First-principles data

LiCo$_2$Ge$_4$ in R-3m was studied in derived from the RPA on formation and cohesion (on PBEsol's orbitals), where its RPA formation energy per Li atom equals -0.78 eV.